Simulation summary

Compound  Symmetry  Case  Theory  Remark  Result
a rearranged form of amorphous InGaZnO4 with OH, after adsorbing 3.4 HF per nm²  -  1.16 nm² cell  rev-vdW-DF2//r2SCAN+rVV10  a rebuilt layer, which a real surface needn't reach; one patch of a glass that a learned potential made  modification-induced vacuum level shift, measured against the potential deep inside the slab 0.56 eV
initially bare InP(110), after adsorbing 16.3 Cl per nm²  -  removal of one surface atom as InCl3(g), 1.47 nm² cell  HSE06//r2SCAN+rVV10  not checked against measurements; a rebuilt layer, which a real surface needn't reach; an upper bound  minimum removal energy over the sites sampled, any ligands coming from the surface 0.75 eV
a 6-atom Co cluster on bare β-Mo2N(001)  -  lowest form found, unreacted with the surface  RPBE  the same calculation in r2SCAN+rVV10 missed its lab check; rests on an intact structure that is metastable against reacting with the surface; a cluster changed between flat and heaped in this method; the flat form isn't level  E_detach (one atom to an isolated adatom) 0.51 eV; reaction energy for dissociation into adsorbed fragments of 4 and 2 atoms 0.83 eV; reaction energy for dissociation into adsorbed fragments of 3 and 3 atoms 0.83 eV
the gas-phase reaction InF3(py) → InF3 + pyridine  -  py: pyridine  PBE0-D3(BJ)  this method missed its lab check  bond dissociation enthalpy, ΔH_298 149.9 kJ mol⁻¹; molar reaction entropy Δ_rS_m at 298 K and 1 bar 135 J/(mol K)
YAG (YAG)  Ia3̄d  Zr_{Y} defect  HSE06  this method missed its lab check on levels  PL FWHM (300 K, hole capture, initial charge 0) 0.67 eV
gaseous SnHBr3  -  name: tribromohydridotin  binary-encounter-Bethe (BEB) theory on Hartree-Fock orbitals with an ωB97M-V threshold  not checked against measurements  electron collisional ionisation rate coefficient in a Maxwellian plasma with kT_e = 2 eV 3.5e-16 m³/s; electron collisional ionisation rate coefficient in a Maxwellian plasma with kT_e = 3 eV 3.4e-15 m³/s; electron collisional ionisation rate coefficient in a Maxwellian plasma with kT_e = 5 eV 2.3e-14 m³/s; electron collisional ionisation rate coefficient in a Maxwellian plasma with kT_e = 10 eV 1.2e-13 m³/s
the gas-phase dissociative ionization e⁻ + GeH2(OH)2 → GeH(OH)2 + H⁺ + 2 e⁻  -  -  r2SCAN-D4//ωB97X-D3(BJ)  not checked against measurements  thermochemical threshold E_th(0 K) 16.94 eV
gallium zinc oxide (amorphous, 5 Ga per 1 Zn)  -  O atom (neighbours Ga at 1.77 Å (which has 4 O), Ga at 1.79 Å (5 O)), defect-free, quenched sample 1  LAK ΔSCF on r2SCAN geometries  not checked against measurements; a learned potential made the glass  ΔE_B(O 1s) with respect to the pristine-film O average -0.99 eV
gas-phase dissociation RuCpMe → RuCp + CH3  -  -  PBE0-D3(BJ)//ωB97X-D3(BJ)  not checked against measurements  energy required to break the bond at T = 0 K 2.87 eV
amorphous In-Ga-Zn oxide (In:Ga:Zn = 1:3:2)  -  O atom (bonded to 1 Ga and 2 Zn at 1.82 to 1.97 Å), defect-free, quenched sample 4  LAK on r2SCAN geometries  such values missed their lab check; a learned potential made the glass  ¹⁷O quadrupolar coupling constant C_Q 3.75 MHz
N on O's site in amorphous In-Ga-Zn oxide (In:Ga:Zn = 1:2:1)  -  at an O site originally bonded to Ga at 1.82 Å, Ga at 1.85 Å, Ga at 2.09 Å  HSE06 (relaxed in HSE06)  a learned potential made the glass; not checked against measurements, and a related check on crystals missed; the RPA puts such levels lower in energy; one site in one model; includes a lasting rearrangement of the glass  trap depth E_c − E_t (1-/1+) 0.58 eV
gas-phase DEA reaction ZrCl(NH₂)₂ + e⁻ → Zr(NH₂)₂ + Cl⁻  -  -  r2SCAN-D4//ωB97X-D3(BJ)  not checked against measurements; a ground state's spin is unsure  thermochemical threshold E_th(0 K) 1.98 eV
gaseous BCl3  -  name: boron trichloride  binary-encounter-Bethe (BEB) theory on Hartree-Fock orbitals with an ωB97M-V threshold  not checked against measurements  100 eV total electron ionisation (EI) cross-section 10.0 Å²; 200 eV total electron ionisation (EI) cross-section 7.82 Å²; 500 eV total electron ionisation (EI) cross-section 4.51 Å²; 1000 eV total electron ionisation (EI) cross-section 2.71 Å²
second intermediate in the aqueous cleavage of the Si-O bond of Si(OH)-O at a corner of the prism Si6O9, on the edge between its two triangles, whose other corners bear H (a cluster model of SiO2) by water (helped by H3PO4)  -  3 further explicit waters, etchant at 1 mol/L, associative path; at this point: adduct  ωB97M-V/SMD//B3LYP-D4  -  Wiberg bond index (WBI) for the Si-O bond to the departing group 0.63; charge of the central Si in Knizia's intrinsic atomic orbital scheme 1.87 e; leaving-oxygen IAO charge -1.00 e
isolated neutral He–V diatomic system  -  lowest electronic state found, positive if the V end is positive  scalar-relativistic r2SCAN  -  dipole moment function μ(R) at R = 0.05 Å 0.60 D; dipole moment function μ(R) at R = 0.07 Å 0.79 D; dipole moment function μ(R) at R = 0.1 Å 0.87 D; dipole moment function μ(R) at R = 0.125 Å 0.82 D; dipole moment function μ(R) at R = 0.15 Å 0.77 D; dipole moment function μ(R) at R = 0.2 Å 0.71 D
gaseous [MoI4]2  -  -  ωB97M-V//PBE0-D3(BJ)  a ground state's spin is unsure  ground-state spin multiplicity 5
α-cristobalite SiO₂(101) surface with 4.9 single silanol groups per nm²  -  Cl atom (in Cl4Si2; bonded to Si; one of 4 alike) of the adsorbed product of the step O-Si(SiCl3)Cl2* + H → O-Si(SiCl3)Cl* + HCl (earlier: Si2Cl6 binds at O-H and loses Cl as HCl; SiCl3 = trichlorosilyl), coverage 0.61 per nm²  HSE06 ΔSCF on r2SCAN+rVV10 geometries  not checked against measurements; the product may have lower forms  Cl 2p3/2 BE shift (reference: Cl attached to Si in Si₂Cl₆ vapor) -0.66 eV
substrate-free GeO₂ film (tetragonal rutile, P42/mnm) with (100) orientation and 5 layers of cations  -  bare  r2SCAN+rVV10  not checked against measurements  surface energy per unit area (mean of both faces) 1.47 J m-2; energy difference ΔE relative to the bulk tetragonal rutile (P42/mnm) phase 465.6 meV per cation; unsigned vacuum potential jump ΔV_vac between opposite faces 0.00 eV
α-Al2O3  R-3c  Si on Al's site, in its lowest form at each charge  HSE06  not checked against measurements  relaxation volume in charge state +1 with the Fermi level at the valence band maximum -2.5 Å^3; charge-state +1 relaxation volume, Fermi level pinned to the conduction band edge 5.7 Å^3; slope of defect formation energy vs. (001) biaxial tensile strain, charge state +1, Fermi level at VBM 152 meV/%; ∂E_form/∂ε for [100] uniaxial loading with free lateral relaxation, tensile strain positive, charge +1, Fermi energy at the VBM 53 meV/%
gaseous AlCl2(OEt)⁻  -  doublet, anion of: dichloro(ethoxo)aluminium  ωB97X-D3(BJ)  -  aluminum–chlorine distance (centre to ligand) 2.216 Å; r(Al-O) 1.744 Å; angle Cl-Al-Cl 106 °; Cl-Al-O bond angle (min.) 107 °; largest Cl–Al–O bond angle 110 °
amorphous AlN  -  one He atom, at one cell's bottleneck, in a ring of 4 Al and 4 N atoms, centred 1.26 Å from the nearest atom of the undisturbed glass, closest contact He to Al 2.00 Å, at the transition state  r2SCAN+rVV10  a learned potential made the glass; bonds of the glass change  highest harmonic vibrational wavenumber of the guest in the rigid glass 930 cm⁻¹; harmonic wavenumber ν̃ of the 2nd highest guest mode in a rigid glass matrix 530 cm⁻¹
aqueous-phase hydrolysis of the In-P linkage by H₃O⁺ in the In(OH)₂(H₂O)-PH₂ cluster representing InP  -  3 further explicit waters, etchant at 1 mol/L, hydrolysis  r2SCAN-D4/SMD//B3LYP-D4  this method missed its lab check; includes the metal's uptake of water; the metal may hold too few waters  Gibbs free energy of association of the separated reactants into the reactant complex at 25 °C -42.1 kJ mol⁻¹; free energy of TS1 (H transfer) relative to isolated reactants at 25 °C 43.3 kJ mol⁻¹; G_INT − ΣG(isolated reactants) at 25 °C for the intact-bond intermediate with nothing new on the metal apart from water -3.4 kJ mol⁻¹; ΔG of TS2 vs. separated reactants (In–P cleavage, 25 °C) 8.2 kJ mol⁻¹; Gibbs free energy change from the separated reactants to the product complex at 25 °C 2.0 kJ mol⁻¹
SiO₂ on the polar planes of SiC (4H polytype, model 2)  -  C atom (bonded to 4 Si at 1.85 to 1.89 Å; 0.7 Å into the 4H-SiC from the interface at the C face (000-1) of 4H-SiC) in a stack  HSE06 ΔSCF  atoms' shifts narrowly missed their lab check; one small model of the interface  C 1s core-level shift with respect to the mean binding energy in the 4H-SiC interior 0.32 eV
gas-phase reaction RuH2(PF3)4 → Ru(PF3)4 + H2  -  -  PBE0-D3(BJ)  not checked against measurements  ΔH_298K for the reaction 156.1 kJ mol⁻¹; molar reaction entropy Δ_rS_m at 298 K and 1 bar 113 J/(mol K)
gaseous GeF2(OH)2  -  name: difluorodihydroxygermane  ωB97X-D3(BJ)  -  stockholder (Hirshfeld) charge on Ge 0.69 e; per-atom F Hirshfeld charge -0.23 e; Hirshfeld charge per hydroxo ligand -0.12 e
surface step AlH(CH₃)₂* + RuCl₄* → AlH(CH₃)₂Cl* + RuCl₃* on the aluminum-terminated (100) face of RuAl  -  -  r2SCAN+rVV10//rev-vdW-DF2  the same calculation in rev-vdW-DF2 missed its lab check  E_act vs. separately adsorbed reactants 0.51 eV
stack of two α-In₂Se₃-type In₂S₃ quintuple layers in the AcBbA BcCaB configuration with their tetrahedrally coordinated sides toward the van der Waals gap  -  sites lettered from the bottom, anions in capitals  HSE06 on r2SCAN+rVV10 geometries  not checked against measurements; a layer's own planes slip at some shifts, so it may keep its form only by symmetry  calculated E_gap 1.84 eV
CuAl₂ (copper dialuminide)  I4/mcm  free-standing [100] NW (diameter 0.6 nm), 12 atoms per repeat, as Al8Cu4, 300 K, current along the wire  r2SCAN  not checked against measurements; partly reconstructed from the ideal cut  ballistic conductance 3.64 G₀; ballistic conductance per unit cross-sectional area 0.982 ×10¹⁵ S/m²; (G_bal/A)/(G_bal/A)_bulk 1.06; ratio of electrical conductivity to that of the bulk for a common constant relaxation time 0.666
CH₂CHCHO adsorbed on the Ni (111) facet  -  -  detailed balance with unit sticking on r2SCAN+rVV10//rev-vdW-DF2  the same calculation in rev-vdW-DF2 missed its lab check on binding energies  log10 k_des(200 °C) in s⁻¹ -5.2; log10 k_des(300 °C) in s⁻¹ -1.1; log10 k_des(400 °C) in s⁻¹ 1.7
In-Ga-Zn oxide (amorphous, 2:2:1 metal atomic ratio)  -  In atom (bonded to 6 O; 3.50 Å from the defect) at interstitial H (charge -1; as H on metal; nearest metals Ga at 1.8 Å, In at 1.9 Å, Ga at 2.8 Å, In at 3.1 Å and In at 3.3 Å)  LAK on r2SCAN geometries  such values missed their lab check, which had only other elements; a learned potential made the glass; usually not the lowest form at this charge  nuclear quadrupole interaction constant C_Q(¹¹⁵In) -183 MHz
bare Si0.5Ge0.5(100), with buckled dimers (p(2×2)) versus amorphous SiO2 with 4.1 OH per nm²  -  initial uptake of AsH3 with no inhibitor, precursor at 10 Pa  transition-state theory on optB88-vdW//r2SCAN+rVV10 (no better than guessing on published processes)  r2SCAN+rVV10 missed its lab check on sticking probabilities; first steps on ideal surfaces, not a film's selectivity; one patch of a glass that a learned potential made; the limits are for a further step that takes 1 s or no time; the slab has a lower form; this approach missed its lab check on selectivity; uptake on bare SiGe may be too low  low end of the range for log10 of the rate of uptake on bare SiGe normalised to that on SiO₂ at 400 °C 11.5; low end of the range for log10 of the rate of uptake on bare SiGe normalised to that on SiO₂ at 500 °C 8.3; low end of the range for log10 of the rate of uptake on bare SiGe normalised to that on SiO₂ at 600 °C 5.9; upper bound of the log10 uptake rate on bare SiGe relative to SiO₂ at 400 °C 17.9; upper bound of the log10 uptake rate on bare SiGe relative to SiO₂ at 500 °C 15.7; upper bound of the log10 uptake rate on bare SiGe relative to SiO₂ at 600 °C 13.9
β-Si3N4(0001) with 6.0 NH2 and 6.0 NH per nm²  -  band of the bend of NH bonded to two Si (the lower in wavenumber of 2 such; 2 modes per cell) at the reacting site before the step N-H* + MoCl5 → N-MoCl4* + HCl, 1.5 nm² cell  rev-vdW-DF2  not checked against measurements  infrared intensity per cell for polarization perpendicular to the surface 1.8 km/mol